| Crystal | Symmetry | Method | Maximum spin polarization of the current over all directions [%] | Largest altermagnetic band splitting [eV] | Average altermagnetic (AM) splitting of opposite-spin bands [eV] | Stabilization energy of the best altermagnetic state over the best non-altermagnetic state [meV per magnetic atom] |
|---|---|---|---|---|---|---|
| CoSO4·H2O | C2/c | r²SCAN+U+rVV10 | 0.0 | 0.00 | 0.000 | -2.4 |
| monoclinic F4LiRu | P21/c, No. 14 | r²SCAN | 0.0 | 0.00 | 0.000 | -7.3 |